Calculated properties

Formula & Space group & Theory & Electron work function [eV] \\
\hline
(310)-oriented Pd3S4 surface & Fd-3m & r2SCAN & 5.2 \\